DFT results

LaIn$_{2}$BiTe$_{4}$ (P2/m) by r2SCAN meta-GGA -> average distance between Te and its 6 nearest neighbours 3.302 Å
Ca$_{4}$Sn$_{2}$Te$_{3}$Se$_{3}$ (C2/m) by HSE06 hybrid DFT -> average distance between Te and its 6 nearest neighbours 3.141 Å, average distance between Se and its 6 nearest neighbours 3.063 Å
Rb$_{2}$LaBiTe$_{2}$S$_{2}$ (P2/m) by r2SCAN meta-GGA -> average distance between Te and its 6 nearest neighbours 3.310 Å, average distance between S and its 6 nearest neighbours 3.340 Å
SrCa$_{2}$PbTeSe$_{3}$ (Pm) by r2SCAN meta-GGA -> average distance between Te and its 6 nearest neighbours 3.169 Å, average distance between Se and its 6 nearest neighbours 3.081 Å
Pb$_{2}$SeTe (C2/m) by HSE06 hybrid DFT -> average distance between Te and its 6 nearest neighbours 3.227 Å
Ca$_{6}$Se$_{3}$Te$_{2}$S (C2/m) by r2SCAN meta-GGA -> average distance between Te and its 6 nearest neighbours 3.110 Å, average distance between S and its 6 nearest neighbours 2.949 Å
NaSr$_{2}$AcTe$_{4}$ (P2/m) by HSE06 hybrid DFT -> average distance between Te and its 6 nearest neighbours 3.338 Å
Sr$_{2}$Ca$_{4}$Te$_{5}$Se (C2/m) by r2SCAN meta-GGA -> average distance between Te and its 6 nearest neighbours 3.232 Å, average distance between Se and its 6 nearest neighbours 3.112 Å
Na2LaBiTe2S2 (P2/m) by r2SCAN meta-GGA -> average distance between Te and its 6 nearest neighbours 3.107 Å, average distance between S and its 6 nearest neighbours 3.120 Å
Y6P3TeS2 (C2/m) by r2SCAN meta-GGA -> average distance between Te and its 6 nearest neighbours 3.027 Å, average distance between S and its 6 nearest neighbours 2.899 Å
Y$_{6}$Ge$_{2}$TeSe$_{3}$ (C2) by r2SCAN meta-GGA -> average distance between Te and its 6 nearest neighbours 3.054 Å, average distance between Se and its 6 nearest neighbours 2.959 Å